DFT results

Task: estimate the PBEsol result for Sc2HfN3 (P-3m1).
Answer: phonon-limited resistivity at 300 K along the best direction, with spin-orbit coupling 11.10 μΩ cm, ratio of the highest to the lowest resistivity by direction, with spin-orbit coupling 1.37, phonon-limited resistivity at 77 K by Ziman's formula, with spin-orbit coupling 0.68 μΩ cm, rise of the phonon-limited resistivity with temperature at 300 K, with spin-orbit coupling 0.498 % per K, Drude lifetime of the electrons at 300 K, with spin-orbit coupling 13.8 fs and plasma energy in PBEsol, with spin-orbit coupling 5.39 eV

Task: estimate the PBEsol result for NbMo3 (Fm-3m).
Answer: phonon-limited resistivity at 300 K along the best direction, with spin-orbit coupling 5.76 μΩ cm, ratio of the highest to the lowest resistivity by direction, with spin-orbit coupling 1.00, phonon-limited resistivity at 77 K by Ziman's formula, with spin-orbit coupling 0.59 μΩ cm, rise of the phonon-limited resistivity with temperature at 300 K, with spin-orbit coupling 0.385 % per K, Drude lifetime of the electrons at 300 K, with spin-orbit coupling 14.5 fs and plasma energy in PBEsol, with spin-orbit coupling 7.66 eV

Task: estimate the PBEsol result for Nb4GeC2 (Cmcm).
Answer: phonon-limited resistivity at 300 K along the best direction, with spin-orbit coupling 33.88 μΩ cm, ratio of the highest to the lowest resistivity by direction, with spin-orbit coupling 1.55, phonon-limited resistivity at 77 K by Ziman's formula, with spin-orbit coupling 5.08 μΩ cm, rise of the phonon-limited resistivity with temperature at 300 K, with spin-orbit coupling 0.404 % per K, Drude lifetime of the electrons at 300 K, with spin-orbit coupling 11.0 fs and plasma energy in PBEsol, with spin-orbit coupling 3.22 eV

Q: What does PBEsol give for Ta4Mo3 (C2/m)?
A: The phonon-limited resistivity at 300 K along the best direction, with spin-orbit coupling is 6.45 μΩ cm, the ratio of the highest to the lowest resistivity by direction, with spin-orbit coupling is 2.29, the phonon-limited resistivity at 77 K by Ziman's formula, with spin-orbit coupling is 1.22 μΩ cm, the rise of the phonon-limited resistivity with temperature at 300 K, with spin-orbit coupling is 0.367 % per K, the Drude lifetime of the electrons at 300 K, with spin-orbit coupling is 14.4 fs and the plasma energy in PBEsol, with spin-orbit coupling is 6.29 eV.

Task: estimate the PBEsol result for BiSc2O2 (I4/mmm).
Answer: phonon-limited resistivity at 300 K along the best direction, with spin-orbit coupling 22.48 μΩ cm, ratio of the highest to the lowest resistivity by direction, with spin-orbit coupling 104.16, phonon-limited resistivity at 77 K by Ziman's formula, with spin-orbit coupling 7.96 μΩ cm, rise of the phonon-limited resistivity with temperature at 300 K, with spin-orbit coupling 0.340 % per K, Drude lifetime of the electrons at 300 K, with spin-orbit coupling 7.4 fs and plasma energy in PBEsol, with spin-orbit coupling 4.45 eV

Task: estimate the PBEsol result for Pt2In3 (P-3m1).
Answer: phonon-limited resistivity at 300 K along the best direction, with spin-orbit coupling 8.82 μΩ cm, ratio of the highest to the lowest resistivity by direction, with spin-orbit coupling 2.02, phonon-limited resistivity at 77 K by Ziman's formula, with spin-orbit coupling 2.21 μΩ cm, rise of the phonon-limited resistivity with temperature at 300 K, with spin-orbit coupling 0.344 % per K, Drude lifetime of the electrons at 300 K, with spin-orbit coupling 18.3 fs and plasma energy in PBEsol, with spin-orbit coupling 5.02 eV

Task: estimate the PBEsol result for Nb3Se2 (I4/mmm).
Answer: phonon-limited resistivity at 300 K along the best direction, with spin-orbit coupling 17.28 μΩ cm, ratio of the highest to the lowest resistivity by direction, with spin-orbit coupling 10.61, phonon-limited resistivity at 77 K by Ziman's formula, with spin-orbit coupling 3.60 μΩ cm, rise of the phonon-limited resistivity with temperature at 300 K, with spin-orbit coupling 0.365 % per K, Drude lifetime of the electrons at 300 K, with spin-orbit coupling 11.4 fs and plasma energy in PBEsol, with spin-orbit coupling 4.16 eV